First-principles data

Si3N4 film on the Si(001) substrate, N atom (bonded to 1 H at 1.03 Å and 3 Si at 1.84 to 1.89 Å; 3.4 Å from the defect's centre; 1.4 Å into the amorphous Si3N4 from the interface) at interstitial H (charge +1; 0.4 Å into the amorphous Si3N4 from the interface) in a stack by PBEsol ΔSCF on HSE06 geometries (remark: atoms' shifts narrowly missed their lab check; one small model of the interface; a bond of the stack has broken) -> core-level N 1s binding-energy shift (relative to the same atom without the defect) 2.06 eV, initial-state part of the N 1s shift (relative to the same atom without the defect) 1.89 eV, final-state (screening) part of the N 1s shift (relative to the same atom without the defect) 0.17 eV
calcium and tin co-doped GaN, hexagonal BN-like polymorph with planarity enforced, 4.17% and 4.17% of cation sites respectively, no applied stress, one SQS realization with cell contents Ga44Ca2Sn2N48 by DFT (r2SCAN) (remark: not checked against measurements) -> lattice constant a 3.347 Å, lattice constant c 4.744 Å
c-SrTiO3:Cl (Pm-3m) with Cl_O on 4.17% of O sites, 2.1×10²¹ cm⁻³, periodic charge-neutral doping, pristine r2SCAN lattice constants, SOC not included by TASK on r2SCAN geometries (remark: not checked against measurements; forms that distort the whole host were lower) -> Fermi level above the conduction band edge (undoped host with as many electrons in jellium) 0.210 eV
tetragonal (P42/nmc) ZrO2 with Sc on 6.25% of the cation sites and W on 3.12% of the cation sites, stress-free, one quasi-random Zr29Sc2WO64 cell by r2SCAN+rVV10 (remark: not checked against measurements; the cell is held, and may deform if free) -> mean optical permittivity 5.11
reaction Hf(MeCp)2(NH2)* → Hf(MeCp)(NH2)* + (MeCp)* on Hf/N-terminated HfN(100) by harmonic transition-state theory on r2SCAN+rVV10//rev-vdW-DF2 (remark: the same calculation in rev-vdW-DF2 missed its lab check on barriers; only an estimate, as no saddle converged) -> log10 of the forward rate constant in s⁻¹ (200 °C) 12.3, log10 of the forward rate constant in s⁻¹ (300 °C) 12.5, log10 of the forward rate constant in s⁻¹ (400 °C) 12.7, log10 of the backward rate constant in s⁻¹ (300 °C, per site at unit coverages) 4.8
indium gallium oxide (amorphous, 1 In per 5 Ga), Ga atom (bonded to 4 O; 2.99 Å from the defect) at an O vacancy with two H 3.9 and 4.1 Å away (charge 0; as two H on metals; the missing O was bonded to 3 Ga; the metals nearest to the vacant site are Ga at 2.1 Å, Ga at 2.1 Å, Ga at 2.8 Å, Ga at 2.9 Å and Ga at 2.9 Å) by DFT (r2SCAN) (remark: not checked against measurements; a learned potential made the glass; includes a lasting rearrangement of the glass; with the core hole its sign may differ) -> initial-state Ga 1s binding-energy shift (relative to its element's mean in the defect-free film) -0.26 eV, initial-state Ga 1s binding-energy shift (relative to the same atom without the defect) -0.34 eV
hexagonal Nb1 Si2 (space group P6222), isolated [0001] wire in vacuum, 0.48 nm in diameter,, longitudinal transport at 300 K, one 8-atom Nb3Si5 unit per period by DFT (r2SCAN) (remark: not checked against measurements; partly reconstructed from the ideal cut; another spin state competes) -> ballistic conductance 1.01 G₀, ballistic conductance per cross-sectional area 0.439 ×10¹⁵ S/m², ratio to the bulk's ballistic conductance per area 1.30, ratio to the bulk's conductivity (at the same constant relaxation time) 0.813
amorphous Ga-Zn oxide (Ga:Zn = 5:1), O atom (bonded to 3 Ga at 1.87 to 1.98 Å), defect-free, quenched sample 4 by HSE06 on r2SCAN geometries (remark: such values missed their lab check; a learned potential made the glass) -> quadrupole coupling C_Q of ¹⁷O 5.29 MHz
the reaction RhCp(CO)2* → Rh(cyclo[CCHCHCHCH])(CO)2* + H* on Rh(211) precovered with 11.2 H per nm², 1.78 nm² cell by optB88-vdW//rev-vdW-DF2 (remark: the same calculation in rev-vdW-DF2 missed its lab check on clean surfaces' barriers; the barrier may be too low, as DFT didn't follow the whole path; DFT didn't follow the whole path; the saddle is mainly another motion than the bond's breaking) -> energy of the transition state relative to the gas-phase reactant -2.63 eV
(2×1)-reconstructed Si(100) surface with each dimer atom capped by one F, C atom (in C6H16NSi; bonded to H, N and 2 C; one of 2 alike) of reacted SiH3(NiPr2) (split into C6H16FNSi (with F from the slab, with no bond to the surface) and H (on Si)), surface coverage 0.85 nm⁻² by PBEsol ΔSCF on r2SCAN+rVV10 geometries (remark: not checked against measurements; other products may be lower) -> core-level C 1s binding-energy shift (relative to C bonded to H, N and 2 C in gaseous SiH3(NiPr2)) -0.09 eV
Ba- and Mo-codoped o-ZrO2 (Pca2₁), Ba at 3.12% and Mo at 3.12% of the cation sublattice, no applied stress, one SQS realization with cell contents Zr30BaMoO64 by r2SCAN+rVV10 -> effective coordination number of Ba 7.0, mean bond length of Ba 2.496 Å, effective coordination number of Zr 6.6, mean bond length of Zr 2.144 Å, effective coordination number of Mo 5.7, mean bond length of Mo 1.950 Å
Ru(10-10) bearing 1.1 terrace F per nm², etch step *RuF4 + *F → RuF5(g) (the Ru is an adatom, and takes F from the terrace), lateral cell area of 0.92 nm² by rev-vdW-DF2//r2SCAN+rVV10 (remark: not checked against measurements; its electronic state is in doubt; r2SCAN+rVV10's magnetism here may be an artefact) -> reaction energy (to the adsorbed product in its lowest form found) 0.36 eV
reaction Ir(MeCp)(cod)* + O* → Ir(cod)* + cyclo[C(CH3)CH(O)CHCHCH]* on Ir(100), cod: 1,5-cyclooctadiene by rev-vdW-DF2 (remark: this method missed its lab check; the path may rise further; only an estimate, as no saddle converged; the top lies below the separated reactants or products) -> activation barrier from the separately adsorbed reactants -0.10 eV
pristine (110) facet of W, ordered monolayer of the carboxylic acid C7HF5O2 (R-COOH → RCOO* + ½ H2, R = pentafluorophenyl) by rev-vdW-DF2 (remark: not checked against measurements; a small difference, which magnifies errors; at one density or more, a carboxylate has bent over, and binds through its carbon too) -> reaction energy per added molecule (on going from 2.83 to 3.54 per nm², negative if favourable) -3.0 eV, reaction energy per added molecule (on going from 3.54 to 4.04 per nm², negative if favourable) -2.7 eV
ferroelectric orthorhombic HfO2, W replacing Hf, total magnetic moment 0 μB for q = +2 and 1 μB for q = +1 by hybrid DFT (HSE06) (remark: from an extrapolated curve; such barriers missed their lab check, and real ones can be far lower) -> classical capture barrier from the configuration-coordinate curves (electron capture at charge +2) 1.31 eV
H abstraction from (CH3)2NNH2* forming CH3N(CH2)NH2* and H* on Mo(110) functionalized with 2.3 acac per nm², 1.75 nm² cell, acac: acetylacetonate by optB88-vdW//rev-vdW-DF2 (remark: the same calculation in rev-vdW-DF2 missed its lab check on clean surfaces' barriers; the layer has a lower arrangement that the search missed; any barrier to entering the layer is left out) -> energy of the transition state relative to the gas-phase reactant -0.62 eV
reaction AlH2(dmap)* → AlH2* + dmap* on Al-terminated NiAl(100), dmap: 1-dimethylamino-2-propoxide by harmonic transition-state theory on optB88-vdW//rev-vdW-DF2 (remark: the same calculation in rev-vdW-DF2 missed its lab check on barriers; only an estimate, as no saddle converged) -> log10 of the forward rate constant in s⁻¹ (200 °C) -2.7, log10 of the forward rate constant in s⁻¹ (300 °C) 0.2, log10 of the forward rate constant in s⁻¹ (400 °C) 2.2, log10 of the backward rate constant in s⁻¹ (300 °C, per site at unit coverages) 2.1, log10 of the reaction probability per collision from the gas (300 °C) 0.0
hexagonal La2O3 (space group P-3m1), C replacing La, total magnetic moment 0 μB for q = +1 and 1 μB for q = 0 by DFT (r2SCAN) (remark: one charge is never the lowest (negative U); from an extrapolated curve; such barriers missed their lab check, and real ones can be far lower) -> classical capture barrier from the configuration-coordinate curves (electron capture at charge +1) 0.12 eV, Marcus capture barrier (electron capture at charge +1) 0.12 eV
Al1 F3, recoil event initiated on the fluorine sublattice, α-AlF3, CN = 2 (Al), 176 atoms, 0 K, knock-on ~3° off an anti-bond direction (away from the bonded neighbour), 29° from the closest bond, θc = 57°, miss distance 0.8 Å to the F atom 5.0 Å in front by r2SCAN molecular dynamics -> farthest excursion of the struck atom (after a recoil of 35.7 eV) 3.63 Å, farthest excursion of the struck atom (after a recoil of 39.1 eV) 3.87 Å, farthest excursion of the struck atom (after a recoil of 42.8 eV) 3.99 Å
−3.0% biaxially strained Si(001)-2×1 with H termination, neutral Bi atom on Si's site, periodic cell with a 2.22 nm² cross section by HSE06-D3(BJ)//r2SCAN+rVV10 (remark: a state is metallic, and so sensitive to the k-mesh; its electronic state is in doubt; its k-points omit Γ, so the gap may be too wide) -> calculated gap of the thin slab with its surface states (with Bi in the third atomic layer (between the dimer rows)) 0.10 eV, highest occupied level of the slab (with Bi in the third atomic layer (between the dimer rows), relative to vacuum) -3.56 eV, lowest unoccupied level of the slab (with Bi in the third atomic layer (between the dimer rows), relative to vacuum) -3.45 eV, calculated gap of the thin slab with its surface states (with Bi in the third atomic layer (under a dimer row)) 0.08 eV, calculated gap of the thin slab with its surface states (with Bi in the fourth atomic layer (between the dimer rows)) 0.08 eV, calculated gap of the thin slab with its surface states (with Bi in the fourth atomic layer (under a dimer row)) 0.06 eV
Ge(111):H with one H per top Ge, etch step (*Ge)3GeCl + H2O(g) → (*Ge)2GeCl(OH) + *GeH (H2O breaking the Ge-Ge back bond), lateral cell area of 1.25 nm² by transition-state theory on HSE06-D3(BJ)//r2SCAN+rVV10 (remark: r2SCAN+rVV10 missed its lab check on barriers) -> log10 of the rate of crossing the barrier in s⁻¹ (from the gas at 1 Torr, per free site, 25 °C) -32.6, log10 of the rate of crossing the barrier in s⁻¹ (from the gas at 1 Torr, per free site, 250 °C) -17.7, log10 of the rate of crossing the barrier in s⁻¹ (from the gas at 1 Torr, per free site, 600 °C) -9.6, log10 of the rate constant of crossing the barrier in s⁻¹ (from the adsorbed state, 25 °C) -26.8, log10 of the rate constant of crossing the barrier in s⁻¹ (from the adsorbed state, 250 °C) -10.8
4H-SiC, Sc replacing Si next to F replacing C, 4H polytype, charge -1, spin 1/2, on the hexagonal site of Si and the quasi-cubic site of C, about Cs symmetry, nucleus: Sc with 1 F at 2.02 Å and 3 C at 2.13 to 2.17 Å, part of the defect and with the most spin by DD-PBE0 on HSE06 geometries -> net spin on the atom (in its Voronoi cell) 0.207 electrons
acac adlayer/RuAl(110) (Al/Ru termination), 1.01 nm² cell, acac: acetylacetonate by r2SCAN+rVV10//rev-vdW-DF2 (remark: not checked against measurements; the slab's lower magnetic state isn't used) -> mean formation energy per adsorbate (1.0 per nm², against CH4(g), H2O(g) and H2(g)) 3.85 eV, mean formation energy per adsorbate (2.0 per nm², against CH4(g), H2O(g) and H2(g)) 3.78 eV, mean formation energy per adsorbate (3.0 per nm², against CH4(g), H2O(g) and H2(g)) 3.96 eV, mean formation energy per adsorbate (3.9 per nm², against CH4(g), H2O(g) and H2(g)) 4.91 eV
Si-C bond oxidation of the low-k SiCOH model cluster Si(OSiH3)2(OH)-CH3 by aqueous H2O2/F⁻, 3 extra explicit H2O, preassociated etchant at 1 mol/L, multistep oxidation by ωB97M-V/SMD//B3LYP-D4 (remark: this method missed its lab check; probably too high, as this functional overestimates saddles with a long O-O bond) -> gas-phase electronic part of the Gibbs energy barrier at 25 °C 4.5 kJ/mol, continuum solvation part of the Gibbs energy barrier at 25 °C 84.2 kJ/mol, zero-point part of the Gibbs energy barrier at 25 °C 10.1 kJ/mol, thermal enthalpy part of the Gibbs energy barrier at 25 °C -5.7 kJ/mol, entropic (-TΔS) part of the Gibbs energy barrier at 25 °C 69.5 kJ/mol
aqueous [Pt(SO4)(OH)2(H2O)3], octahedral, singlet, ligand bound by 1 sulfuryl O; ligand, in any protonation state: sulfate by ωB97M-V/SMD//B3LYP-D4 with no outer waters -> HOMO energy -10.533 eV, LUMO energy (may be a diffuse state) -0.625 eV, continuum solvation energy -253.5 kJ/mol, dipole moment 21.93 D
gallium zinc oxide (amorphous, 1 Ga per 1 Zn), Ga atom (with a share of the trapped electrons; neighbours O at 1.86, 1.90 and 1.94 Å; nearest metal Ga at 2.49 Å; 3.08 Å from the defect) at interstitial H (charge -1; as a hydroxyl; nearest metals Ga at 2.5 Å, Zn at 2.6 Å, Zn at 2.8 Å, Zn at 2.8 Å and Ga at 3.1 Å) by DFT (r2SCAN) (remark: not checked against measurements; a learned potential made the glass; metals trap two of the electrons; includes a lasting rearrangement of the glass; without the cell's charged background, about 0.2 eV higher per unit of positive charge; with the core hole its sign may differ) -> initial-state Ga 1s binding-energy shift (relative to its element's mean in the defect-free film) 0.01 eV, initial-state Ga 1s binding-energy shift (relative to the same atom without the defect) 0.03 eV
fluorinated bixbyite In2O3(111), with 3.4 F per nm², ligand transfer F* + HBr → Br* + HF, which hands Br to a top In atom (originally bonded to 3 O and 3 F), 1.78 nm² cell by HSE06-D3(BJ)//r2SCAN+rVV10 (remark: r2SCAN+rVV10 missed its lab check on barriers; a barrierless path may exist; a more strongly bound state lies off this path; the reagent may bind far more strongly at the surface's O) -> overall barrier (largest rise from any state to a later one, desorption included) 0.53 eV
amorphous multicomponent oxide with In, Ga and Zn cations in a mole ratio of 2:3:1, Ga atom (bonded to 4 O; 3.48 Å from the defect) at an O vacancy holding two H (charge 0; as two H on metals; the missing O was bonded to 2 In and 2 Ga; nearest metals Ga at 2.2 Å, In at 2.3 Å, In at 2.4 Å, Ga at 2.5 Å and In at 3.4 Å) by LAK on r2SCAN geometries (remark: such values missed their lab check; a learned potential made the glass) -> quadrupole coupling C_Q of ⁷¹Ga -8.0 MHz
α-cristobalite SiO2(101) with 4.9 single silanols per nm², band of the O-H stretch of hydrogen-bonded OH bonded to Si (the lower in wavenumber of 2 such; one mode per cell) at the reacting site after the step O-H* + SiMe3(NC4H8) → O-SiMe2(NC4H8)* + CH4, 1.6 nm² cell by rev-vdW-DF2 (remark: such values missed their lab check in r2SCAN+rVV10; the product may have lower forms) -> harmonic wavenumber 2181 cm-1
cubic ordered Mg0.25Zn0.75Se (space group P-43m), Mo replacing Mg, chemically ordered alloy, elemental reservoirs (Δμi = 0 for all species) by hybrid DFT (HSE06) (remark: a hybrid suits this metal reservoir poorly; not checked against measurements) -> formation energy with Fermi level in mid gap 3.91 eV, most stable charge with Fermi level in mid gap 1 e, formation energy with Fermi level at valence band top (charge +2) 1.57 eV, formation energy with Fermi level at valence band top (charge +1) 2.59 eV, formation energy with Fermi level at valence band top (charge 0) 4.23 eV, formation energy with Fermi level at valence band top (charge -1) 6.82 eV
formation of SiHCl2* and H* from SiH2Cl2* on the Co/Si-terminated CoSi(100) slab with CO preadsorbed at a surface density of 3.4 nm⁻², simulation cell of 1.17 nm² in the surface plane by harmonic transition-state theory on rev-vdW-DF2 (remark: this method missed its lab check on clean surfaces' barriers) -> log10 of the forward rate constant in s⁻¹ (200 °C) 10.5, log10 of the forward rate constant in s⁻¹ (300 °C) 11.0, log10 of the forward rate constant in s⁻¹ (400 °C) 11.3, log10 of the backward rate constant in s⁻¹ (300 °C, per site at unit coverages) 11.3, log10 of the reaction probability per collision from the gas (300 °C, if the layer doesn't block it) 0.0
reaction of Si(OH)3-OH with the HF2⁻ ion in water that breaks the Si-O bond, 6 additional explicit water molecules, 1 M etchant, associative mechanism by ωB97M-V/SMD//B3LYP-D4 (remark: this method missed its lab check) -> gas-phase electronic part of the Gibbs energy barrier at 25 °C -42.1 kJ/mol, continuum solvation part of the Gibbs energy barrier at 25 °C 26.7 kJ/mol, zero-point part of the Gibbs energy barrier at 25 °C 13.2 kJ/mol, thermal enthalpy part of the Gibbs energy barrier at 25 °C -3.1 kJ/mol, entropic (-TΔS) part of the Gibbs energy barrier at 25 °C 58.2 kJ/mol